Calculated properties

Compound & Space group & Functional & K$_{0}$ [GPa] \\
\hline
MoCrAlC & P6$_{3}$mc & PET-OMat-S (machine-learned potential) & 175 \\